Computed values

| Crystal | Space group | System | Theory | Remark | Result |
|---|---|---|---|---|---|
| +2 charge state of a peroxide created by self-trapping of holes in a-Ga-Zn-O (Ga-to-Zn ratio of 5 to 1) | - | charge +2, as a peroxide ion, with O bonded to Ga at 1.92 Å, Ga at 2.28 Å, and O bonded to Ga at 1.85 Å, Ga at 2.02 Å | r²SCAN | a learned potential made the glass; the holes would rather be in the valence band | oxygen–oxygen bond length 1.497 Å; highest harmonic LVM wavenumber of the defect in a rigid host 868 1/cm; average Bader charge of those O atoms -0.71 e |
| gaseous Mn(CO)5 | - | name: pentacarbonylmanganese | binary-encounter-Bethe (BEB) theory on Hartree-Fock orbitals with an ωB97M-V threshold | not checked against measurements; its ionization threshold is unsure; Hartree-Fock's electronic state may differ from DFT's | Maxwellian electron-impact ionization rate coefficient at Te = 2 eV 3.4e-16 m³/s; Maxwellian electron-impact ionization rate coefficient at Te = 3 eV 2.1e-15 m³/s; Maxwellian electron-impact ionization rate coefficient at Te = 5 eV 1.3e-14 m³/s; Maxwellian electron-impact ionization rate coefficient at Te = 10 eV 7.5e-14 m³/s |
| the aqueous cleavage of the Al-O bond of Al(OH)2(H2O)-OAl(OH)2(H2O) (a cluster model of Al2O3) by H2O2 (keeping its O-O bond) | - | 3 further explicit waters, etchant at 1 mol/L, a path on which the metal first binds the new group | B3LYP-D4/C-PCM | this method missed its lab check; the metal has fewer neighbors than in many solids, so may react far more easily than its film; the metal may hold too few waters; ωB97M-V's barriers on metals are below measured ones; forms with a further bridge, which can be much lower, were left out | free energy rise between the two structures that determine the ωB97M-V barrier (25 °C) 45.4 kJ/mol |
| c-C(CH2CH3)(O)CHCCHCHCH/Ru(0001) | - | - | rev-vdW-DF2 | this method missed its lab check | E_f [CH4(g)/H2O(g)/H2(g) reference] 6.55 eV |
| B on the Si site at the (011) twin boundary in C54 TiSi2 | - | A = 1.13 nm² per solute, unit cell set with c > b > a | r²SCAN | not checked against measurements | energy of the solute at its most stable segregation site minus that on a substitutional site in bulk TiSi2 -0.58 eV |
| amorphous InGaZnO4 | - | In atom (bonded to 6 O and 1 H; to 6 O without the defect; 1.93 Å from the defect) at interstitial H (charge -1; as H on metal; nearest metals Zn at 1.7 Å, In at 1.9 Å, Zn at 2.4 Å, In at 3.1 Å and Ga at 3.5 Å) | LAK on r2SCAN geometries | such values missed their lab check, which had only other elements; a learned potential made the glass; usually not the lowest form at this charge | ¹¹⁵In quadrupole coupling C_Q (eQV_zz/h) 158 MHz |
| amorphous SiO2 with 1.4 free OH per nm² | - | etch step (*O)3SiF + HF(g) → (*O)2SiF2 + *OH (HF breaking the Si-O back bond), at the Si that starts bonded to F at 1.58, O at 1.63, O at 1.63 and O at 1.65 Å, whose 1.65 Å bond breaks, 1.45 nm² cell | transition-state theory on HSE06-D3(BJ)//r2SCAN+rVV10 with a ωB97M-V cluster correction | r2SCAN+rVV10 missed its lab check on barriers; one patch of a glass that a learned potential made; one site of one small amorphous model; other bonds change too; the surface is metastable, as it has a lower form | log10 reaction rate (s⁻¹ per free site, from gas, 1 Torr, 25 °C) -11.1; log10 reaction rate (s⁻¹ per free site, from gas, 1 Torr, 250 °C) -5.3; log10 reaction rate (s⁻¹ per free site, from gas, 1 Torr, 600 °C) -2.2; log10 of the rate constant in s⁻¹ for reaction from the adsorbed state at 25 °C -9.8; log10 of the rate constant in s⁻¹ for reaction from the adsorbed state at 250 °C -0.3; log10 of the rate constant in s⁻¹ for reaction from the adsorbed state at 600 °C 4.7 |
| Cu | Fm-3m | Ar on Cu's site | RPBE + defect scattering theory | - | dρ_0/dc (c → 0) 6.37 μΩ cm per at.% |
| the gas-phase dissociation TaH2Cl3⁻ → TaH2Cl2⁻ + Cl | - | - | ωB97M-V//ωB97X-D3(BJ) | not checked against measurements | dissociation energy (T = 0 K) 4.58 eV |
| 180° domain wall on the (21-30) plane in wurtzite Al0.833Y0.167N | - | IDB* wall with one kink per 2.5 unit cells, moving by kink propagation, one random alloy configuration with 216 sites | PBEsol on r2SCAN+rVV10 geometries | not checked against measurements; a lower form on the path isn't counted | σDW 225 mJ/m² |
| YAG (Y3Al5O12) | Ia-3d | Sn on Al's site, on the 16a site with 6 O neighbours at a mean 1.92 Å, with the pure elements as reservoirs | r2SCAN with HSE06 band edges | not checked against measurements | formation energy (EF = Eg/2) 4.07 eV; most stable charge state with the Fermi level at midgap 1 e |
| HfF4(100) with a single HfF4 unit added | - | reaction Hf* + PMe3(g) → Hf(PMe3)* at the added Hf atom (originally bonded to 6 F), 1.52 nm² surface cell | rev-vdW-DF2//r2SCAN+rVV10 | not checked against measurements | reaction energy ΔE for taking up the ligand -1.38 eV |
| cyclopentadienyl on Al3Sc(111) with mixed Al–Sc termination | - | surface cell area 1.16 nm² | rev-vdW-DF2 | not checked against measurements; at best metastable in rev-vdW-DF2; a forced packing, past saturation | adsorbate formation energy averaged over the layer, 4.3 nm⁻², with chemical potentials set by CH4(g) and H2(g) 5.43 eV |
| bare TiN(100) | - | etch step SF6(g) → 2 F (each on 1 Ti) + SF4 (on 1 Ti), where the SF4 is held only through its F, with no bond from its S to the surface (SF6 breaking its S-F bond), 1.16 nm² cell | rev-vdW-DF2//r2SCAN+rVV10 | not checked against measurements | reaction energy from the separated reactants to the product -5.64 eV |
| Y adatom defect in free-standing monolayer InSe | - | - | r2SCAN+rVV10 | the same atoms are lower as another defect; not checked against measurements | E_f^0 referenced to hcp yttrium 0.78 eV |
| polar orthorhombic (space group No. 29) HfO2 with Zr on 75% of cation sites, the dopants arranged to fill adjacent cation planes normal to c in turn | - | stress-free conditions, Zr24Hf8O64 computational cell, 32 formula units reversing polarization by the lowest-barrier unconstrained path located | LDA | not checked against measurements; its saddle is one of uniform reversal | ferroelectric switching energy barrier 46.1 meV per formula unit |